With hybrid DFT (HSE06), we obtain for the (100) surface of WCo3 (space group I4/mmm) (3.6 Å film) a DOS within ~0.2 eV of EF of 0.389 states/eV per atom, a spin polarisation near the Fermi level of 27.61 % and a largest atomic spin magnetic moment of 1.806 Bohr magnetons.